Computed values

When HgZnAs4 (P41, #76) is calculated with r²SCAN+rVV10, the cell volume per atom is 25 A^3/atom.
When V2SiO5 (Fddd, #70) (temperature: 600) is calculated with Boltzmann equation in the hybrid HSE06, the mean frequency-normalised phonon linewidth at 600 K from HSE06 Boltzmann transport is 2.79 % and the proportion of lattice thermal conductivity due to interband phonon tunnelling at 600 K (Boltzmann transport, HSE06) is 14.91 %.
When LaNiSn2 (Cmcm) is calculated with r2SCAN meta-GGA, the D_calc is 7.67 g cm⁻³, the decomposition energy ΔEd (compound minus competing phases) is -25 meV per atom, the cohesive energy of the solid is 4.47 eV/atom and the density of states at the Fermi level is 0.46 per eV per atom.
When Ho2Pt (Pnma, #62) is calculated with r2SCAN meta-GGA, the D_calc is 11.98 g cm⁻³, the decomposition energy ΔEd (compound minus competing phases) is -27 meV per atom and the density of states at the Fermi level is 0.86 per eV per atom.
We ran r2SCAN meta-GGA on TlBiSe2 (Fd-3m) and found that its modulus of rigidity is 23 GPa and its E is 58 GPa.
When Ti5O9 (P-1) is calculated with r²SCAN+U, the ΔEf is -3.3 eV/atom. Experimentally, it has a formation enthalpy of -4319.5 kJ/mol (298 K).
When GaRuO4 (P21/c) is calculated with r²SCAN, quasi-harmonic to first order, the r2SCAN-calculated average linear thermal expansivity at T = 300 K is 5.3 ppm/K, the average linear thermal expansion coefficient from 300 to 1000 K calculated with r2SCAN is 6.7 ppm/K, the average Grüneisen parameter at 300 K (r2SCAN) is 1.16 and the constant-volume thermal pressure coefficient at 300 K from the r2SCAN functional is 3.41 MPa/K.
When Sn2SeS (Pmc21, #26) (temperature: 900, bands: hse06, carriers: electrons, doping: 19) is calculated with perturbation theory (r²SCAN), the electronic relative permittivity εel provided to AMSET is 13.9.
We ran r2SCAN meta-GGA on Sc4Hf2Tc3Al3 (P-3m1, #164) and found that its compression modulus is 131 GPa.
When NiPdSi2 (Pmc21) is calculated with r2SCAN meta-GGA, the D_calc is 6.90 g cm⁻³, the decomposition energy ΔEd (compound minus competing phases) is 29 meV per atom, the cohesive energy of the solid is 5.00 eV/atom and the density of states at the Fermi level is 0.25 per eV per atom.
When cadmium tin phosphide (P-4m2, #115) is calculated with r²SCAN+rVV10, the ΔEf is -0.1 eV/atom. Experimentally, CdSnP2 (I-42d) has a formation enthalpy of -89.8 kJ/mol.
We ran r2SCAN meta-GGA on Mg3W2Mo3N10 (P63/mmc, #194) and found that its modulus of rigidity is 212 GPa and its E is 512 GPa.
When GaAlTe2 (R3m, #160) (temperature: 600, bands: hse06, carriers: holes, doping: 19) is calculated with perturbation theory (r²SCAN), the electronic relative permittivity εel provided to AMSET is 7.8.
We ran r²SCAN+U on Na4NiO3 (Cc, #9) and found that its ΔEf is -1.3 eV/atom.
When Fe3Pt (Fm-3m) is calculated with r2SCAN meta-GGA, the magnetic moment per atom is 2.3 Bohr magnetons per atom. In experiments on Fe3Pt (Cu3Au (L1_2) type, ordered, Pm-3m), the saturation moment per atom is 2.2 μB (extrapolated to 0 K, magnetization).
We ran r2SCAN meta-GGA on Sr3Ta2Si2N8 (Pca21) and found that its D_calc is 5.59 g cm⁻³, its decomposition energy ΔEd (compound minus competing phases) is 5 meV per atom and its cohesive energy of the solid is 5.95 eV/atom.
When ZnAl2GeN4 (P-42m, #111) is calculated with r2SCAN meta-GGA, the cell volume per atom is 11 A^3/atom.
When WMoAl2B2 (Amm2, #38) is calculated with r2SCAN meta-GGA, the ΔEf is -0.4 eV/atom.
We ran r2SCAN meta-GGA on LuHf3Be4Ge3Si (P-6m2, #187) and found that its compression modulus is 134 GPa.
When Zn2TiSnN4 (Pmn21) is calculated with r²SCAN+rVV10, the calculated E_gap is 2.2 eV.
We ran DFT-LDA on LiMg2SbP (Cmcm, #63) and found that its cell volume per atom is 22 A^3/atom.
When Na4SnGeBr2Cl6 (Pm, #6) is calculated with r²SCAN+rVV10, the maximum M2 (longitudinal acoustic mode) is 25.66 10⁻¹⁵ s³/kg, the Brillouin figure (n⁷p²/ρv)_max is 565 10⁻⁹ m² s/kg, the pressure derivative of the average refractive index (dn/dP) is 28.13 10⁻³ per GPa and the max. stress optical coefficient (SOC) is 22.65 per TPa.
When Sc17Ti18N36 (C2/m, #12) is calculated with r2SCAN meta-GGA, the D_calc is 4.79 g cm⁻³, the decomposition energy ΔEd (compound minus competing phases) is 7 meV per atom, the cohesive energy of the solid is 6.62 eV/atom and the density of states at the Fermi level is 0.29 per eV per atom.
When Sc2PtZn (Fm-3m, #225) is calculated with r2SCAN meta-GGA, the modulus of rigidity is 50 GPa and the E is 131 GPa.